When the ligand transfer F* + AlCl3 → Cl* + AlFCl2, which hands Cl to a top Mg atom (originally bonded to 5 F) on MgF2 (110) surface (lateral cell area of 1.58 nm²) is calculated with rev-vdW-DF2//r2SCAN+rVV10 (remark: not checked against measurements; the ligand ends on another atom), the ΔEr from the lowest-energy bound state found to the separated products is 2.38 eV.

We ran RPBE//r2SCAN+rVV10 on the reaction NH3(g) → NH2* + H* (dissociative adsorption; NH2 goes to the Ga atom and H to the N atom) at two bonded surface atoms (bare Ga and bare N) on clean GaN:Si (10-10) (one Si on the closest like outermost-layer site not bonded to the site of interest) (1.32 nm² slab cell) (remark: not checked against measurements) and found that its E(product) − E(separated reactants) is -1.50 eV.